Simulation summary

Ge$_{6}$Si$_{5}$C (Pm), $\mathrm{Si_{Ge}}^{0}$ center (site 5 of 6), 72-atom supercell, referenced to the pure elements by MACE-MPA-0 (machine-learned potential) => E$_{f}$ -0.01 eV
SiC (Amm2) by HSE => calculated band-gap energy 1.10 eV; vs expt.: SiC (4H, P63mc): band gap = 3.23 eV (300 K)
PtNi$_{3}$Nb$_{8}$ (I4mm) by vdW-DF3-opt2 => volume per atom 15.8 Å^3/atom
Pb5Sn3SSe7 (Pm), neutral Sn interstitial, 32-atom cell, from the pure elements by r²SCAN+SOC (remark: doubtful: it includes the strain energy of another functional's geometry) => E$_{f}$ 2.11 eV